Calculated properties

compound & system & theory & remark & result \\
\hline
an adlayer of NO on Si-terminated C54-TiSi2(111) & 1.36 nm² cell & r2SCAN+rVV10//rev-vdW-DF2 & not checked against measurements; the surface itself rearranges; at best metastable in rev-vdW-DF2; lies above a mixture of thinner and denser layers in rev-vdW-DF2; may be too high, as it was run without spin & average adsorption energy per adsorbate at a coverage of 7.3 nm⁻² (negative if bound) -2.23 eV \\
CO-covered Rh(211) & surface cell area 1.07 nm² & r2SCAN+rVV10//rev-vdW-DF2 & the slab's lower magnetic state isn't used & average adsorption energy per adsorbate at a coverage of 14.1 nm⁻² (negative if bound) -1.83 eV; average adsorption energy per adsorbate at a coverage of 15.0 nm⁻² (negative if bound) -1.70 eV \\